At the DFT (PBE) level, a neutral tellurium monovacancy (VTe) in ordered MgTe0.5S0.5 in P-4m2 (32 atoms per supercell, pure elements as reference) shows a defect formation energy of 3.23 eV.
According to DFT (PBE), a neutral silicon monovacancy (VSi) in willemite-II Si3N4 (supercell of 28 atoms, under silicon-rich conditions) (remark: doubtful: it includes the strain energy of another functional's geometry) has a defect formation energy of 9.85 eV.
At the DFT (PBE) level, a neutral titanium monovacancy (VTi) in ordered Ti0.5Zr0.5N in R-3m (28 atoms per supercell, pure elements as reference) shows a defect formation energy of 2.88 eV.
At the DFT (PBE) level, a neutral gallium monovacancy (VGa) (site 3 of 3) in Ga5AlSb6 in P2 (24 atoms per supercell, pure elements as reference) (remark: doubtful: it relaxed to a cell whose proportions differ from the given one's by over 8%) shows a defect formation energy of 2.13 eV.
At the PBEsol+D3(BJ) level, neutral interstitial sodium (Na(i)) in NaBaBi in P31m (27 atoms per supercell, pure elements as reference) (remark: doubtful: it includes the strain energy of another functional's geometry) shows a defect formation energy of 1.06 eV.
At the r2SCAN+rVV10 level, neutral antisite titanium on the zirconium sublattice (TiZr) in ordered Zr0.75Ti0.25C in Pm-3m (32 atoms per supercell, pure elements as reference) (remark: doubtful: it includes the strain energy of another functional's geometry) shows a defect formation energy of 0.38 eV.
According to PET-OMat-S (machine-learned potential), a neutral nitrogen monovacancy (VN) (site 3 of 8) in SnGeSi4N8 in Pm (28 atoms per supercell, pure elements as reference) has a defect formation energy of 2.53 eV.
At the MACE-MPA-0 (machine-learned potential) level, a neutral In vacancy (site 1 of 2) in ScIn2GaN4 in P3m1 (32-atom cell, from the pure elements) shows a defect formation energy of 4.35 eV.
At the PET-OMAD-S (machine-learned potential) level, a neutral lattice vacancy (VSi) (site 4 of 4) in Si in P-1 (32 atoms per supercell, pure elements as reference) shows a defect formation energy of 2.53 eV.
At the PET-MAD-S 1.6 (machine-learned potential) level, a neutral carbon monovacancy (VC) (next to 1 Si and 3 Ta) in TaSiC2 in P6_3mc (32 atoms per supercell, pure elements as reference) shows a defect formation energy of 1.44 eV.
According to DFT (PBE), a neutral Se vacancy (site 1 of 2) in Ge6S3Se2Te in P3m1 (36-atom cell, from the pure elements) (remark: doubtful: it includes the strain energy of another functional's geometry) has a defect formation energy of 2.08 eV.
At the DFT (PBE) level, a neutral Pt-on-Al antisite (11-fold site) in Pt2Al3 in P-3m1 (under -0.8% of biaxial strain in the (0001) plane, 45-atom cell, Al-rich) (remark: doubtful: it includes the strain energy of another functional's geometry) shows a defect formation energy of 3.95 eV.